DFT results

compound, symmetry, system, method, remark, result
rhombohedral Bi2Al2Ca, R-3m, -, DFT (r2SCAN), without LO-TO splitting, highest zone-center phonon 401 cm-1
orthorhombic SnZn2O4, Cmmm, -, hybrid DFT (HSE06), -, theoretical band gap 2.48 eV
ZrGa2Al3, P-4m2, -, HISS, without LO-TO splitting, highest zone-center phonon 349 cm-1
monoclinic AlY2Si2, C2/m, -, hybrid DFT (HSE06), -, theoretical band gap 0.00 eV
cubic CuNi4Sc, F-43m, -, SevenNet-0 (machine-learned potential), -, volume 12.7 Å³/atom
GaBP2, R3m, -, DFT (r2SCAN), -, lattice constant a 3.528 Å; lattice constant c 17.61 Å; density 3.740 g/cm³; mean distance to the nearest neighbour 2.075 Å; shortest distance from Ga to its first shell of neighbours 2.251 Å; longest distance from Ga to its first shell of neighbours 2.337 Å
rhombohedral In2NSb, R3m, -, vdW-DF3-opt2, doubtful: it includes the strain energy of another functional's geometry, formation energy 0.12 eV/atom
chalcopyrite CuBSe2, I-42d, -1.5% uniaxial strain parallel to [001], hybrid DFT (HSE06), -, volume 16.9 Å³/atom